First-principles data

At the MS-PBEl level, Na$_3$H$_2$At (I4/mmm, tetragonal) (+2% biaxial strain in the (001) plane) shows an energy difference ΔE with respect to the unstrained lattice of 3.170 meV atom⁻¹ and a ⟨σ$_∥$⟩ (tension positive) of 0.986 GPa.